First-principles data

At the PBEsol level, orthorhombic titanium silicide TiSi (Cmmm) (under uniaxial strain of -3.6% in the [001] direction) (remark: doubtful) shows an E(ε) − E(0) of 10.41 meV per atom.